Simulation summary

Q: What does HISS give for ordered TiIn0.5Ga0.5 [P4/mmm]?
A: The lowest zone-centre optic mode frequency (negative when imaginary) is 107.4 cm-1.

Q: What does DFT (r2SCAN) give for LaPt2Zn2 [P4/mmm]?
A: The lowest zone-centre optic mode frequency (negative when imaginary) is 69.07 cm-1, the phonon resistivity ρph perpendicular to c at room temperature is 16.03 μΩ-cm, the phonon-limited resistivity along the c axis at room temperature is 41.24 μΩ-cm, the total EPC strength λ is 0.516 and the electron mean free path at room temperature is 6.625 nm.

Q: What does DFT (r2SCAN) give for InGaPAs [Pmm2]?
A: The lowest zone-centre optic mode frequency (negative when imaginary) is 48.58 cm-1.

Task: estimate the hybrid DFT (HSE06) result for In3Ga2P3As2 [Imm2] (under biaxial strain of -1% in the (001) plane).
Answer: lowest zone-centre optic mode frequency (negative when imaginary) 52.62 cm-1

Task: estimate the GFN1-xTB (tight binding) result for C3Si7 [I-4m2].
Answer: lowest zone-centre optic mode frequency (negative when imaginary) -858.8 cm-1

Task: estimate the DFT-PBEsol result for ZrNiAgAl [P-6m2].
Answer: lowest zone-centre optic mode frequency (negative when imaginary) 101.8 cm-1, phonon resistivity ρph perpendicular to c at room temperature 38.65 μΩ-cm, phonon-limited resistivity along the c axis at room temperature 103.0 μΩ-cm, total EPC strength λ 0.329 and electron mean free path at room temperature 4.835 nm

Q: What does DFT-PBEsol give for MnNi3Ga2 [P-3m1] (under biaxial strain of -0.75% in the (0001) plane)?
A: The lowest zone-centre optic mode frequency (negative when imaginary) is 100.1 cm-1.

Task: estimate the DFT-PBEsol result for CdSiN2 [I-42d] (under biaxial strain of +2.4% in the (001) plane).
Answer: lowest zone-centre optic mode frequency (negative when imaginary) 119.4 cm-1, average ε∞ 5.925, n∞ (orientational average) 2.434 and refractive index difference ne − no -0.072